Calculated properties

- B3N2P [Imm2, No. 44], +0.8% [100] uniaxial strain: mBJ (remark: doubtful) harmonic mean of the directional hole effective masses 0.446 m_e